Our DFT code (LDA) gives SiGe3 on Si (ε = +1.4%) (remark: positive if it keeps its carrier in the second material) a valence-band lineup of -0.451 eV and a CBO of 0.235 eV.
Our DFT code (r²SCAN) gives the cation-first junction between Ga3InAs2Sb2 and underlying InAs held at −1.2% strain (remark: positive if it keeps its carrier in the second material) a valence-band lineup of -0.315 eV and a CBO of 0.166 eV.
HSE06 with PBE spin-orbit shift and PBE potential alignment predicts that the AlGaP2/Si heterojunction with anion–Si interface bonds and +1.4% strain in the Si (remark: positive if it keeps its carrier in the second material) has a valence-band lineup of 0.424 eV and a CBO of 0.825 eV.
Our DFT code (LDA) predicts that the cation-first junction between MgZn2CdSe4 and underlying Ga3InAs4 held at +0.826% strain (remark: positive if it keeps its carrier in the second material) has a valence-band lineup of 1.23 eV and a CBO of 0.0448 eV.
VASP (LAK) gives the cation-first junction between GaInP2 and underlying Ga2PAs held at +0.9% strain (remark: positive if it keeps its carrier in the second material) a valence-band lineup of 0.172 eV and a CBO of -0.0369 eV.
HSE06 with PBE spin-orbit shift and PBE potential alignment gives Si3Ge5 on Ge (ε = −0.1%) (remark: positive if it keeps its carrier in the second material) a valence-band lineup of 0.156 eV and a CBO of -0.113 eV.
Our DFT code (PBE) gives AlGaP2 on GaAs at −1% strain, cation first (remark: positive if it keeps its carrier in the second material) a valence-band lineup of 0.593 eV and a CBO of 0.240 eV.
Our DFT code (r²SCAN) gives the cation-first junction between AlAs and underlying GaSb held at +0% strain (remark: positive if it keeps its carrier in the second material) a valence-band lineup of 0.691 eV and a CBO of 0.0778 eV.
Our DFT code (r²SCAN) predicts that the cation-first junction between AlGaAsSb and underlying GaIn3As4 held at −1% strain (remark: positive if it keeps its carrier in the second material) has a valence-band lineup of -0.171 eV and a CBO of 0.544 eV.
VASP (PBE) gives the cation-first junction between Al3GaAs4 and underlying GaAs held at +1% strain (remark: positive if it keeps its carrier in the second material) a valence-band lineup of 0.380 eV and a CBO of 0.327 eV.
VASP (LAK) predicts that AlSb on GaInPSb at +0% strain, cation first (remark: positive if it keeps its carrier in the second material) has a valence-band lineup of -0.00234 eV and a CBO of 0.760 eV.
VASP (LAK) predicts that InP on Ge at +1% strain, cation first (remark: positive if it keeps its carrier in the second material) has a valence-band lineup of 1.06 eV and a CBO of 0.109 eV.